Simulation summary

silicon (100) surface in the 2×1 reconstruction with one chlorine atom bonded to each dimer atom, N atom (in N2, which has no bond to the surface; bonded to N; one of 2 alike) of reacted N2O (split into N2 (with no bond to the surface) and O (on Si)), coverage 0.85 per nm²
functional: PBEsol ΔSCF on r²SCAN+rVV10 geometries
remark: not checked against measurements; other products may be lower; less sure, as electrons probably drifted into a level that the hole pulls down; a charge-transfer final state, so the main line may lie higher
core-level N 1s binding-energy shift (relative to N bonded to N in gaseous N2O): -1.70 eV

beta-Si3N4 (P63/m), As on Si's site, charge -1, atom: N with 2 Si at 1.72 Å and 1 As at 1.90 Å, 1.8 Å from the defect
functional: HSE06 ΔSCF on r²SCAN geometries
remark: such values missed their lab check
core-level N 1s binding-energy shift (relative to the same site in the perfect crystal): -0.80 eV
core-level N 1s binding-energy shift (relative to the mean over N's sites in the perfect crystal): -0.69 eV

hydroxylated (-111) surface of monoclinic HfO₂ with 2.3 terminal and 2.3 bridging OH groups per nm², N atom (in C6H6N; bonded to H and C, and to Hf of the surface; accepting an H bond from O) of the adsorbed product of the step OH* + aniline → NHPh* + H2O, coverage 0.76 per nm²
functional: HSE06 ΔSCF on r²SCAN+rVV10 geometries
remark: not checked against measurements; the product may have lower forms
core-level N 1s binding-energy shift (relative to N bonded to 2 H and C in gaseous aniline): -2.79 eV

bare a-InGaZnO₄ surface, N atom (bonded to 2 C and Hf, and to Ga of the surface) of intact adsorbed Hf(NMe2)4, coverage 0.86 per nm²
functional: r²SCAN ΔSCF on r²SCAN+rVV10 geometries
remark: not checked against measurements; one small patch, and a learned potential made the glass; partly dissociated, with a bond stretched by over 18%
core-level N 1s binding-energy shift (relative to N bonded to 2 C and Hf in gaseous Hf(NMe2)4): 1.11 eV
initial-state part of the N 1s shift (relative to N bonded to 2 C and Hf in gaseous Hf(NMe2)4): 2.20 eV
final-state (screening) part of the N 1s shift (relative to N bonded to 2 C and Hf in gaseous Hf(NMe2)4): -1.09 eV

bare NiAl(110) surface, N atom (bonded to 2 C, and to Al of the surface) of intact adsorbed pyridine, coverage 1.08 per nm²
functional: RPBE ΔSCF on r²SCAN+rVV10 geometries
remark: not checked against measurements
core-level N 1s binding-energy shift (relative to N bonded to 2 C in gaseous pyridine, after adding the adsorbate-free surface's work function): -0.62 eV

SiO₂/Si₃N₄, N atom (bonded to 3 Si at 1.71 to 1.76 Å; 1.8 Å from the defect's centre; 2.2 Å into the amorphous Si3N4 from the interface) at a Si dangling bond (backed by two N and one O) (charge +1; 1.9 Å into the amorphous Si3N4 from the interface) in a stack
functional: r²SCAN ΔSCF on HSE06 geometries
remark: atoms' shifts narrowly missed their lab check; one small model of the interface
core-level N 1s binding-energy shift (relative to the same atom without the defect): 1.17 eV

non-crystalline SiO₂ carrying 4.1 OH per nm² of surface, N atom (in C4H12N2Sn; bonded to 2 C and Sn) of the adsorbed product of the step O-H* + O-Sn(NMe2)3* → (O)2Sn(NMe2)2* + HNMe2 (earlier: Sn(NMe2)4 binds at O-H and loses NMe2 as HNMe2), coverage 0.69 per nm²
functional: HSE06 ΔSCF on r²SCAN+rVV10 geometries
remark: not checked against measurements; one small patch, and a learned potential made the glass; the surface is metastable, as it has a lower form; the product may have lower forms
core-level N 1s binding-energy shift (relative to N bonded to 2 C and Sn in gaseous Sn(NMe2)4): 0.96 eV

clean α-Al₂O₃(0001) surface, N atom (in C9H24HfN3; bonded to 2 C and Hf, and to Al of the surface; one of 2 alike) of the adsorbed product of the step Hf(NEtMe)4 → Hf(NEtMe)3* + NEtMe*, coverage 0.73 per nm²
functional: PBEsol ΔSCF on r²SCAN+rVV10 geometries
remark: not checked against measurements; the product may have lower forms
core-level N 1s binding-energy shift (relative to N bonded to 2 C and Hf in gaseous Hf(NEtMe)4): 0.75 eV

bare Cu(100), N atom (bonded to 2 C, and to Cu of the surface) of intact adsorbed pyridine, coverage 0.99 per nm²
functional: r²SCAN ΔSCF on r²SCAN+rVV10 geometries
remark: not checked against measurements
core-level N 1s binding-energy shift (relative to N bonded to 2 C in gaseous pyridine, after adding the adsorbate-free surface's work function): -1.97 eV
initial-state part of the N 1s shift (relative to N bonded to 2 C in gaseous pyridine, after adding the adsorbate-free surface's work function): 1.68 eV
final-state (screening) part of the N 1s shift (relative to N bonded to 2 C in gaseous pyridine, after adding the adsorbate-free surface's work function): -3.65 eV

Si₃N₄ on the polar planes of GaN, N atom (bonded to 2 Si at 1.74 to 1.78 Å and 1 Ga at 1.83 Å; 3.0 Å from the defect's centre; 1.1 Å into the amorphous Si3N4 from the interface at the Ga face (0001) of GaN) at an N vacancy (charge +3; 1.4 Å into the GaN from the interface at the Ga face (0001) of GaN) in a stack
functional: r²SCAN ΔSCF on HSE06 geometries
remark: atoms' shifts narrowly missed their lab check; one small model of the interface; includes this model's interface dipole
core-level N 1s binding-energy shift (relative to the mean line inside the GaN without the defect): 1.33 eV

Mo(110) surface with a 1/2 ML (2×1) oxygen overlayer in threefold sites, N atom (bonded to H and 2 C) of intact adsorbed imidazole, coverage 0.89 per nm²
functional: r²SCAN ΔSCF on r²SCAN+rVV10 geometries
remark: not checked against measurements; at best metastable, as a reacted form is lower
core-level N 1s binding-energy shift (relative to N bonded to H and 2 C in gaseous imidazole, after adding the adsorbate-free surface's work function): -0.37 eV
initial-state part of the N 1s shift (relative to N bonded to H and 2 C in gaseous imidazole, after adding the adsorbate-free surface's work function): 2.32 eV
final-state (screening) part of the N 1s shift (relative to N bonded to H and 2 C in gaseous imidazole, after adding the adsorbate-free surface's work function): -2.69 eV

wurtzite aluminum nitride, (O_N–Va_Al) defect complex, charge -2, atom: N with 3 Al at 1.78 to 1.80 Å, 2.1 Å from the defect
functional: HSE06 ΔSCF on r²SCAN geometries
remark: such values missed their lab check
core-level N 1s binding-energy shift (relative to the perfect crystal): -2.65 eV

bare C54-TiSi2(001), N atom (bonded to 2 H, and to Si and Ti of the surface) of intact adsorbed NH2, coverage 0.64 per nm²
functional: RPBE ΔSCF on r²SCAN+rVV10 geometries
remark: not checked against measurements; the thin slab distorts; the surface is metastable, as it has a lower form
core-level N 1s binding-energy shift (relative to N bonded to 3 H in gaseous NH3, after adding the adsorbate-free surface's work function): -3.02 eV

adsorbate-free Ru (0001) facet, N atom (bonded to 2 C and Hf) of intact adsorbed Hf(NMe2)4, coverage 0.99 per nm²
functional: PBEsol ΔSCF on r²SCAN+rVV10 geometries
remark: not checked against measurements; the hole is probably overscreened in this small cell; a charge-transfer final state, so the main line may lie higher
core-level N 1s binding-energy shift (relative to N bonded to 2 C and Hf in gaseous Hf(NMe2)4, after adding the adsorbate-free surface's work function): 0.17 eV

bare CoSi2(111), ending in a Si-Co-Si trilayer, N atom (bonded to H and 2 C, and to Si of the surface) of intact adsorbed HNMe2, coverage 0.91 per nm²
functional: r²SCAN ΔSCF on r²SCAN+rVV10 geometries
remark: not checked against measurements
core-level N 1s binding-energy shift (relative to N bonded to H and 2 C in gaseous HNMe2, after adding the adsorbate-free surface's work function): 1.17 eV
initial-state part of the N 1s shift (relative to N bonded to H and 2 C in gaseous HNMe2, after adding the adsorbate-free surface's work function): 4.13 eV
final-state (screening) part of the N 1s shift (relative to N bonded to H and 2 C in gaseous HNMe2, after adding the adsorbate-free surface's work function): -2.96 eV

bare TiN(100) surface, N atom (bonded to 2 C and Si, and to Ti of the surface) of intact adsorbed SiMe3(NMe2), coverage 0.86 per nm²
functional: PBEsol ΔSCF on r²SCAN+rVV10 geometries
remark: not checked against measurements; the hole is probably overscreened in this small cell
core-level N 1s binding-energy shift (relative to N bonded to 2 C and Si in gaseous SiMe3(NMe2), after adding the adsorbate-free surface's work function): -0.44 eV

adsorbate-free W (110) facet, N atom (in C8H23N4Zr; bonded to 2 C and Zr) of reacted Zr(NMe2)4 (split into C8H23N4Zr (on W) and H (on W)), coverage 0.88 per nm²
functional: r²SCAN ΔSCF on r²SCAN+rVV10 geometries
remark: not checked against measurements; other products may be lower; the hole is probably overscreened in this small cell; a charge-transfer final state, so the main line may lie higher
core-level N 1s binding-energy shift (relative to N bonded to 2 C and Zr in gaseous Zr(NMe2)4, after adding the adsorbate-free surface's work function): 0.37 eV
final-state (screening) part of the N 1s shift (relative to N bonded to 2 C and Zr in gaseous Zr(NMe2)4, after adding the adsorbate-free surface's work function): -1.77 eV

Si₃N₄/Si(001) interface, N atom (bonded to 1 H at 1.02 Å and 2 Si at 1.75 to 1.76 Å; 0.5 Å into the Si from the interface) in a stack
functional: PBEsol ΔSCF on HSE06 geometries
remark: atoms' shifts narrowly missed their lab check; one small model of the interface; includes this model's interface dipole
core-level N 1s binding-energy shift (relative to the mean line inside the amorphous Si3N4): -0.02 eV
initial-state part of the N 1s shift (relative to the mean line inside the amorphous Si3N4): 0.31 eV
final-state (screening) part of the N 1s shift (relative to the mean line inside the amorphous Si3N4): -0.33 eV

a-HfO₂ between two TiN(001) contacts, N atom (bonded to 1 Al at 2.06 Å and 4 Ti at 2.08 to 2.16 Å; bonded to the added Al; in the electrode's outer plane) at Al on Ti's site (0.3 Å outside the electrode's outer plane) in a stack
functional: PBEsol ΔSCF on r²SCAN geometries
remark: atoms' shifts narrowly missed their lab check; one small model of the interface; the stack has a lower, rebuilt form
core-level N 1s binding-energy shift (relative to the same atom without the defect): -0.23 eV
initial-state part of the N 1s shift (relative to the same atom without the defect): -0.28 eV
final-state (screening) part of the N 1s shift (relative to the same atom without the defect): 0.05 eV

hydroxylated (111) surface of bixbyite-type In₂O₃ with a bridging OH coverage of 3.4 nm⁻², N atom (in C6H18HfN3; bonded to 2 C and Hf; accepting an H bond from O; one of 3 alike) of the adsorbed product of the step O-H* + Hf(NMe2)4 → O-Hf(NMe2)3* + HNMe2, coverage 0.56 per nm²
functional: r²SCAN ΔSCF on r²SCAN+rVV10 geometries
remark: not checked against measurements; the product may have lower forms
core-level N 1s binding-energy shift (relative to N bonded to 2 C and Hf in gaseous Hf(NMe2)4): -1.15 eV
initial-state part of the N 1s shift (relative to N bonded to 2 C and Hf in gaseous Hf(NMe2)4): -0.25 eV
final-state (screening) part of the N 1s shift (relative to N bonded to 2 C and Hf in gaseous Hf(NMe2)4): -0.90 eV

wurtzite gallium nitride (P6₃mc), (Va_Ga–Hᵢ) defect complex, charge -2, atom: N with 3 Ga at 1.86 Å, 2.1 Å from the defect
functional: PBEsol ΔSCF on r²SCAN geometries
remark: such values missed their lab check
core-level N 1s binding-energy shift (relative to the perfect crystal): -2.03 eV

Ir(111)-(2×2)-O (θ = 1/4, fcc sites), N atom (bonded to 3 Ir of the surface) of adsorbed atomic N, coverage 0.98 per nm²
functional: PBEsol ΔSCF on r²SCAN+rVV10 geometries
remark: not checked against measurements
core-level N 1s binding-energy shift (relative to N bonded to 3 H in gaseous NH3, after adding the adsorbate-free surface's work function): -2.35 eV

rutile SnO2 (P42/mnm), N on O's site next to Ta on Sn's site, charge 0, atom: N with 1 Ta at 1.89 Å and 2 Sn at 2.06 to 2.09 Å, part of the defect
functional: r²SCAN ΔSCF
remark: such values missed their lab check
core-level N 1s binding-energy shift (relative to N on O's site at charge -1): 0.94 eV
initial-state part of the N 1s shift (relative to N on O's site at charge -1): 0.98 eV
final-state (screening) part of the N 1s shift (relative to N on O's site at charge -1): -0.04 eV

Si₄O₅N₂/Si(001) interface, N atom (bonded to 3 Si at 1.71 to 1.75 Å; 2.2 Å from the defect's centre; 0.3 Å into the amorphous Si4O5N2 from the interface) at interstitial H (charge -1; 1.9 Å into the Si from the interface) in a stack
functional: HSE06 ΔSCF
remark: atoms' shifts narrowly missed their lab check; one small model of the interface
core-level N 1s binding-energy shift (relative to the mean line inside the amorphous Si4O5N2 without the defect): -1.85 eV

Si₃N₄ on the polar planes of Al₀.₂₅Ga₀.₇₅N, N atom (bonded to 2 Al at 1.89 to 1.92 Å and 2 Ga at 1.94 to 1.96 Å; 1.9 Å from the defect's centre; 1.3 Å into the Al0.25Ga0.75N from the interface at the metal face (0001) of Al0.25Ga0.75N) at an Al dangling bond (backed by three N) (charge 0; spin moment 1 μB; 0.7 Å into the Al0.25Ga0.75N from the interface at the metal face (0001) of Al0.25Ga0.75N) in a stack
functional: HSE06 ΔSCF
remark: atoms' shifts narrowly missed their lab check; one small model of the interface; the mean of any spin-split line
core-level N 1s binding-energy shift (relative to the same atom without the defect): -0.03 eV

hydroxylated monoclinic ZrO2(-111), with 4.5 bridging OH per nm², N atom (in C9H24HfN3; bonded to 2 C and Hf, and to Zr of the surface; one of 2 alike) of the adsorbed product of the step O-H* + Hf(NEtMe)4 → O-Hf(NEtMe)3* + HNEtMe, coverage 0.75 per nm²
functional: HSE06 ΔSCF on r²SCAN+rVV10 geometries
remark: not checked against measurements; the product may have lower forms
core-level N 1s binding-energy shift (relative to N bonded to 2 C and Hf in gaseous Hf(NEtMe)4): -0.21 eV